Sn3S2I2 (C2/m, No. 12)
functional: r2SCAN+rVV10
energy above hull (E_hull): 62 meV atom⁻¹
atomisation energy per atom: 3.25 eV atom⁻¹
ρ_calc: 5.07 g/cm3
formation energy per atom including spin-orbit coupling: -0.455 eV atom⁻¹

CaCuMg14O16 (Pmmm)
functional: r2SCAN
energy above hull (E_hull): 48 meV atom⁻¹
atomisation energy per atom: 5.16 eV atom⁻¹
ρ_calc: 3.77 g/cm3

SrFePu2N4 (Cmcm)
functional: r2SCAN
highest spin moment in any atom-centred sphere: 3.64 Bohr magnetons

AmLi4Sb2 (R-3m, No. 166)
functional: r2SCAN
magnetic moment per atom: 1.00 μB per atom

Al4CdPd5 (P4/mmm, No. 123)
functional: r2SCAN
real part of the dielectric constant at a wavelength of 633 nm: -8.7
imaginary dielectric function ε2(633 nm): 3.5

PdRuZr6 (I4/mmm, No. 139)
functional: r2SCAN
real part of the dielectric constant at a wavelength of 633 nm: -8.2
imaginary dielectric function ε2(633 nm): 27

AgFeCa2N (P4/mmm, No. 123)
functional: r2SCAN
distance between the nearest iron and nitrogen atoms: 1.83 Å
distance between the nearest calcium and nitrogen atoms: 2.53 Å
distance between the nearest calcium and silver atoms: 3.12 Å

MnYSr2O5 (Cmc21, No. 36)
functional: r2SCAN+U
CBM effective mass: 3.40 m_0

AuCu4 (I4/m, No. 87)
functional: r2SCAN
bulk modulus B: 161 GPa

Cs2KTl3Br6 (C2/m)
functional: r2SCAN+rVV10
Cs 5p PDOS per atom integrated over occupied states: 6.0
cesium 5p band centre (filled states only, valence band top at zero): -6.99 eV
K 3p PDOS per atom integrated over occupied states: 6.0
potassium 3p band centre (filled states only, valence band top at zero): -12.35 eV
Tl 6s PDOS per atom integrated over occupied states: 1.9
thallium 6s band centre (filled states only, valence band top at zero): -3.50 eV

FrGdMo2O8 (P2/c)
functional: r2SCAN+U
average Bader charge of Fr: 0.93 e
average Bader charge of Gd: 2.27 e
average Bader charge of Mo: 2.78 e
average Bader charge of O: -1.09 e

Na3BP2O8 (C2/c)
functional: r2SCAN
electron effective mass for density of states calculations: 0.56 m_0
electron effective density of states (Nc) at room temperature: 1e+19 per cm³
splitting between the lowest and second-lowest conduction bands: 1.11 eV
hole effective mass: 10 m_0
DOS effective mass m*_DOS (holes): 13 m_0
Nv at room temperature: 1.2e+21 per cm³

ZnCuNiCa (R3m, No. 160)
functional: r2SCAN
bulk modulus B: 66 GPa

NiCu2SiS4 (Fmm2, No. 42)
functional: r2SCAN
bulk modulus B: 88 GPa

Ba3SrIrO6 (R-3c)
functional: HSE06
calculated direct gap Eg^dir: 1.38 eV

Pu2ThCa3N6 (C2/m, No. 12)
functional: r2SCAN
Pu 5f PDOS per atom integrated over occupied states: 4.9
plutonium 5f band centre (filled states only, valence band top at zero): -1.48 eV
N 2p PDOS per atom integrated over occupied states: 4.2
nitrogen 2p band centre (filled states only, valence band top at zero): -2.45 eV

ZnRuHfSc (P4mm, No. 99)
functional: r2SCAN
N_3d(EF) of Sc in states/(eV·Sc atom): 0.48
N_5d(EF) of Hf in states/(eV·Hf atom): 0.66
N_4d(EF) of Ru in states/(eV·Ru atom): 0.17
N_3d(EF) of Zn in states/(eV·Zn atom): 0.018

NpLi3Ge2Se6 (C2/m, No. 12)
functional: r2SCAN
enthalpy of formation: -1.00 eV atom⁻¹

W2Al3Ge (P1)
functional: r2SCAN
second-order elastic constant C45: 1.7 GPa
second-order elastic constant C46: -5.4 GPa
second-order elastic constant C56: 1.3 GPa

TiAgKBr6 (P-31c, No. 163)
functional: HSE06
calculated band gap Eg: 2.08 eV

Tl2MgCoF6 (Fm-3m)
functional: r2SCAN+U shifted to the HSE06 gap
direct-transition absorption onset at α = 10 × 10⁴ cm⁻¹: 5.76 eV
coefficient of direct absorption for 589 nm light: 0.00 per μm
theoretical maximum power conversion efficiency of a 0.5 μm thick solar cell from direct absorption: 0.0 %

ScTe2 (Immm, No. 71)
functional: r2SCAN+rVV10
average interband ε₂ between 800 and 2500 nm: 11

Mg2FeNi5B2 (P4/mbm)
functional: r2SCAN
N_3d(EF) of Fe in states/(eV·Fe atom): 0.57
N_3d(EF) of Ni in states/(eV·Ni atom): 0.55
N_2p(EF) of B in states/(eV·B atom): 0.26

Au3BaKH6 (R3, No. 146)
functional: r2SCAN
hole effective mass in the ab plane: 3.9 m_0
effective hole mass along the crystallographic c axis: 8.7 m_0